Simulation summary

Compound; Case; Theory; Remark; Thermodynamic charge-state transition energy (0/-1) measured from the valence band top of 4H-SiC [eV]
C interstitial near the SiO2/4H-SiC(11-20) interface; 4.7 Å from interface 1 in the amorphous SiO2 layer, with 2 O and 1 Si nearest neighbors at charge +2 versus 1 O and 2 Si at charge -2; HISS; "one site in one model; includes a wider rearrangement of the stack; not converged with the cell's size; its depth differs with its charge; the same calculation in HSE06 missed its lab check"; 2.71